DFT results

- Co-Rh-Al compound CoRh7Al8 [I4/mmm], closely spaced impurity pair: r2SCAN shortest distance between the two Co atoms 2.949 Å